First-principles data

Compound & Symmetry & Theory & Result \\
\hline
As3B4S4 & #147 & HSE & calculated direct band gap 2.18 eV \\
ordered Mg0.25Cd0.25Zn0.5Se & #121 & HSE & calculated direct band gap 2.43 eV; calculated SOC-corrected band gap 2.30 eV \\
CdGeN2 & #33 & HSE & calculated direct band gap 2.24 eV; calculated SOC-corrected band gap 2.24 eV \\
Cs4O12Zr5 & #194 & r2SCAN+rVV10 & calculated direct band gap 4.08 eV \\